First-principles data

| Formula | Space group | Functional | V/N [Å³ per atom] |
|---|---|---|---|
| monoclinic MnFeO2 | C2/m | r2SCAN+U | 11 |